Calculated properties

bis(N,N'-diisopropylacetamidinato)manganese adsorbed on bare Cu(111), coverage 0.67 per nm², intact
functional: r²SCAN+rVV10
remark: partly dissociated, with a bond stretched by over 18%
shortest bond from adsorbate Mn to surface Cu: 2.58 Å
shortest bond from adsorbate N to surface Cu: 2.08 Å
largest change in Mn-N bond length on adsorption: 1.189 Å
largest change in C-N bond length on adsorption: 0.067 Å
largest change in C-C bond length on adsorption: 0.011 Å